Calculations on the reaction Mo(PhEt)2 → C16H19Mo* + H* (by C-H scission; Mo(PhEt)2 = bis(ethylbenzene)molybdenum) at a full inhibitor layer of aniline (bound by aniline → C6H6N* + ½ H2; 2.7 per nm²), less one molecule per cell, on bare W(110) (1.48 nm² cell, gas at 10 Pa) with transition-state theory on r2SCAN+rVV10 (remark: not checked against measurements; a structure isn't fully relaxed; assumes that the H is carried off; crowded by its periodic images; with estimated vibrations) yield a lg(r_net / s⁻¹) per site, competing pathways excluded, T = 150 °C of 4.2, a lg(r_net / s⁻¹) per site, competing pathways excluded, T = 250 °C of 4.1 and a lg(r_net / s⁻¹) per site, competing pathways excluded, T = 350 °C of 4.1.